An ordered monolayer of the aminosilane C15H35NSi (O-H* + R-SiMe2(NMe2) → O-SiMe2R* + HNMe2, R = undecyl) on 4H-SiC(0001) surface with 1 ML OH (one per outermost Si atom) (coverage 2.04 molecules nm⁻², 1 per surface cell) was studied in BEEF-vdW on rev-vdW-DF2 geometries (remark: this kind of calculation missed its lab check; on the hexagonally stacked one of this polytype's two terraces; such changes were mostly too negative; the uncoated slab has two close forms, which differ in work function), where its ΔΦ (vacuum level shift, no band bending) equals 0.05 eV.
The etch step *Ti + *OH + HBr(g) → *Ti-Br + H2O(g) (HBr turning OH into H2O; once the site has reacted with 1 HBr) on anatase TiO₂(001) without adsorbates (lateral cell area of 1.28 nm²) was studied in rev-vdW-DF2//r²SCAN+rVV10 (remark: not checked against measurements; a barrierless path may exist; a higher saddle may lie on the way; no saddle was found; the surface is metastable, as it has a lower form), where its activation barrier relative to the initial state equals 0.97 eV.
Within r²SCAN, an In atom (bonded to 5 O; 2.58 Å from the defect) at interstitial H (charge -1; as a hydroxyl; nearest metals Zn at 2.3 Å, In at 2.6 Å, Ga at 2.8 Å, In at 2.9 Å and Zn at 3.0 Å) in amorphous In-Ga-Zn-O (In:Ga:Zn = 5:1:3) (remark: not checked against measurements; a learned potential made the glass; it may ionize in a larger cell; metals trap two of the electrons, and in HSE06 such forms are almost never as stable as charge +1; without the cell's charged background, about 0.2 eV higher per unit of positive charge; with the core hole its sign may differ) is found to have an In 1s binding energy shift in the initial-state approximation, relative to the In mean in the pristine film of -0.06 eV and an In 1s binding energy shift without final-state effects, relative to the same atom in the absence of the defect of -0.23 eV.
Within GGA-PBEsol, the band of the Si-O stretch of O bonded to Mo and Si (mixed with the symmetric Mo-O stretch of O bonded to Mo; Mo-O stretch of O bonded to Mo and Si; one mode per cell) at the reacting site after the step O-SiMe3* + MoO2Cl2 → O-MoO2Cl* + SiMe3Cl (earlier: SiMe3(NMe2) binds at O-H and loses NMe2 as HNMe2) on (101) surface of α-cristobalite SiO₂ with 4.9 Q³ silanols/nm² (lateral cell size 1.6 nm²) (remark: such values missed their lab check in r2SCAN+rVV10; the product may have lower forms) is found to have a harmonic vibrational frequency of 1038 cm^-1.